First-principles data

Q: What does DFT (r2SCAN) give for Hf2TiPd4P4 (Pm, #6)?
A: The elastic constant (C11) is 206 GPa, the elastic constant (C12) is 117 GPa, the elastic constant (C13) is 105 GPa, the elastic constant (C22) is 227 GPa, the elastic constant (C23) is 120 GPa and the elastic constant (C33) is 288 GPa.

Q: What does DFT (r2SCAN) give for Y6Ge2PS3 (C2/m, #12)?
A: The elastic constant (C46) is -8.3 GPa.

Task: estimate the DFT (r2SCAN) result for HfF4 (C2/c).
Answer: elastic constant (C11) 294 GPa, elastic constant (C12) 103 GPa, elastic constant (C13) 79.3 GPa, elastic constant (C22) 265 GPa, elastic constant (C23) 115 GPa and elastic constant (C33) 223 GPa

Q: What does r²SCAN+U give for MnSeO3 (P2_1/c, #14)?
A: The elastic constant (C46) is 4.9 GPa.

Q: What does DFT (r2SCAN) give for La2GaSi (P2_1/m, #11)?
A: The elastic constant (C46) is 8.7 GPa.

Q: What does DFT (r2SCAN) give for FePt4 (C2, #5)?
A: The elastic constant (C44) is 85.9 GPa, the elastic constant (C55) is 70.9 GPa, the elastic constant (C66) is 48.2 GPa, the elastic constant (C15) is -15.8 GPa, the elastic constant (C25) is 5.3 GPa and the elastic constant (C35) is 15.1 GPa.

Task: estimate the r²SCAN+rVV10 result for SrLaY2Se4 (P2/m).
Answer: elastic constant (C46) 26.9 GPa

Task: estimate the r²SCAN+rVV10 result for NaZn(OH)3·3H2O (P-1).
Answer: elastic constant (C44) 10.6 GPa, elastic constant (C55) 8.2 GPa, elastic constant (C66) 11.2 GPa, elastic constant (C14) 0.9 GPa, elastic constant (C15) 0.4 GPa and elastic constant (C16) -2.6 GPa

Q: What does DFT (r2SCAN) give for Zn8Sb (I4/mmm) (remark: elastically unstable)?
A: The elastic constant (C11) is 45.6 GPa, the elastic constant (C12) is 132 GPa, the elastic constant (C13) is 47.6 GPa, the elastic constant (C33) is 125 GPa, the elastic constant (C44) is -12.0 GPa and the elastic constant (C66) is 33.7 GPa.

Q: What does DFT (r2SCAN) give for La12SnGe4S28 (P1, #1)?
A: The elastic constant (C44) is 36.0 GPa, the elastic constant (C55) is 28.6 GPa, the elastic constant (C66) is 35.6 GPa, the elastic constant (C14) is 1.9 GPa, the elastic constant (C15) is 0.2 GPa and the elastic constant (C16) is -1.2 GPa.

Q: What does DFT (r2SCAN) give for SrMgP3O2N5 (P21/c)?
A: The elastic constant (C44) is 92.7 GPa, the elastic constant (C55) is 76.3 GPa, the elastic constant (C66) is 87.9 GPa, the elastic constant (C15) is 25.8 GPa, the elastic constant (C25) is 7.3 GPa and the elastic constant (C35) is 34.5 GPa.

Task: estimate the DFT (r2SCAN) result for Ta2NbZn (P21/m).
Answer: elastic constant (C11) 240 GPa, elastic constant (C12) 138 GPa, elastic constant (C13) 127 GPa, elastic constant (C22) 260 GPa, elastic constant (C23) 120 GPa and elastic constant (C33) 259 GPa